Computed values

| crystal | case | functional | remark | minimum removal energy over the sites sampled, any ligands coming from the surface [eV] |
|---|---|---|---|---|
| S-adsorbed Al(111) (θ = 4.8 S/nm², initially adsorbate-free surface) | removal of one surface atom as Al(g), surface unit cell of 0.83 nm² | rev-vdW-DF2//r²SCAN+rVV10 | not checked against measurements; an upper bound | 3.74 |